crystal  space group  case  method  remark  result
Pt2PdNiGe4  Pm  -  DFT-PBEsol  -  shortest distance from Ge to its first shell of neighbours 2.405 Å; longest distance from Ge to its first shell of neighbours 2.885 Å
IrCoGeSi  P21  -  DFT-PBE  -  shortest distance from Ge to its first shell of neighbours 2.374 Å; longest distance from Ge to its first shell of neighbours 3.005 Å
MoGeSi  P21/m  -  DFT-PBE  -  shortest distance from Ge to its first shell of neighbours 2.519 Å; longest distance from Ge to its first shell of neighbours 3.042 Å
ordered Sn0.5Ge0.5Se0.75Te0.25  Pm  -  rev-vdW-DF2  -  shortest distance from Ge to its first shell of neighbours 2.589 Å; longest distance from Ge to its first shell of neighbours 2.830 Å
Ge2OF2  C2/m  under biaxial strain of -1.5% in the (001) plane, other dimensions fixed  r2SCAN+rVV10  -  shortest distance from Ge to its first shell of neighbours 1.890 Å
ordered Sn0.4Ge0.6Te  C2/m  -  DFT-PBEsol  -  shortest distance from Ge to its first shell of neighbours 2.954 Å; longest distance from Ge to its first shell of neighbours 3.021 Å
WMo2GeSi5  Cm  -  DFT (r2SCAN)  -  shortest distance from Ge to its first shell of neighbours 2.621 Å; longest distance from Ge to its first shell of neighbours 2.664 Å
ordered GeSe0.8Te0.2  C2/m  under an applied pressure of 0.5 GPa  DFT (r2SCAN)  doubtful  shortest distance from Ge to its first shell of neighbours 2.709 Å; longest distance from Ge to its first shell of neighbours 2.950 Å
HfSnGe4Si2O16  Cm  -  DFT (r2SCAN)  -  shortest distance from Ge to its first shell of neighbours 1.883 Å; longest distance from Ge to its first shell of neighbours 1.916 Å
GeSi2O6  C2  -  DFT-PBE  -  shortest distance from Ge to its first shell of neighbours 1.754 Å; longest distance from Ge to its first shell of neighbours 1.756 Å
SnGe3Te4  C2/m  -  DFT-PBEsol  -  shortest distance from Ge to its first shell of neighbours 2.924 Å; longest distance from Ge to its first shell of neighbours 3.001 Å
ordered Hf0.5Ti0.5Ge0.5Si1.5  C2  -  DFT-PBE  -  shortest distance from Ge to its first shell of neighbours 2.610 Å; longest distance from Ge to its first shell of neighbours 3.347 Å